We ran DFT (PBEsol) on hexagonal TaSn (P63/mmc, hexagonal) and found that its min. optical phonon freq. at Γ (imag. as negative) is -54.99 cm^-1.
We ran GFN1-xTB (tight binding) on monoclinic Ga2AlAs3 (Cm, monoclinic) and found that its min. optical phonon freq. at Γ (imag. as negative) is 44.65 cm^-1.
When orthorhombic RhIrO4 (Cmmm, orthorhombic) (P = 8 GPa) is calculated with PET-OMAD-S (machine-learned potential), the min. optical phonon freq. at Γ (imag. as negative) is 104.3 cm^-1.
When wurtzite CdO (P63mc) is calculated with WC, the min. optical phonon freq. at Γ (imag. as negative) is 54.32 cm^-1.
We ran PET-OMat-S (machine-learned potential) on orthorhombic PtNiGeSi (Pmc21, orthorhombic) and found that its min. optical phonon freq. at Γ (imag. as negative) is 79.11 cm^-1.
When monoclinic YSc3AlN5 (Cm, monoclinic) is calculated with PET-OMat-S (machine-learned potential), the min. optical phonon freq. at Γ (imag. as negative) is 123.3 cm^-1.
We ran EAM (force field) on hexagonal close-packed palladium and found that its min. optical phonon freq. at Γ (imag. as negative) is 80.28 cm^-1.
We ran DFT (PBEsol) on trigonal Al2PSb (P3m1, trigonal) and found that its min. optical phonon freq. at Γ (imag. as negative) is 63.93 cm^-1.
When RbSn2AsBr2 (P-6m2) is calculated with PET-OMat-S (machine-learned potential), the min. optical phonon freq. at Γ (imag. as negative) is 34.54 cm^-1.
When trigonal Pb2MgSe2Te (P-3m1, trigonal) ([0001] axis strained uniaxially by +2.4%) is calculated with PET-MAD-S 1.6 (machine-learned potential), the min. optical phonon freq. at Γ (imag. as negative) is 42.26 cm^-1.
We ran PET-OMat-S (machine-learned potential) on Ta2O5 (Pmmn) (+1.5% biaxial strain in the (001) plane) (remark: doubtful: the result may have an error that comes from the set-up or the analysis) and found that its min. optical phonon freq. at Γ (imag. as negative) is 11.49 cm^-1.
When tetragonal LaAlSi (I41md, tetragonal) (+2% (001) biaxial strain, out-of-plane dimension fixed) is calculated with PET-OMat-S (machine-learned potential), the min. optical phonon freq. at Γ (imag. as negative) is 96.08 cm^-1.
We ran PET-OMAD-S (machine-learned potential) on orthorhombic WMo2N3 (Cmc21, orthorhombic) and found that its min. optical phonon freq. at Γ (imag. as negative) is 116.7 cm^-1.
When YSc2N3 (P-3m1) is calculated with DFT (PBE), the min. optical phonon freq. at Γ (imag. as negative) is 143.5 cm^-1.
We ran SevenNet-0 (machine-learned potential) on tetragonal SrZrS2F2 (P4mm, tetragonal) and found that its min. optical phonon freq. at Γ (imag. as negative) is 63.66 cm^-1.
We ran PET-OMat-S (machine-learned potential) on trigonal HfWB (P3m1, trigonal) and found that its min. optical phonon freq. at Γ (imag. as negative) is 131.2 cm^-1.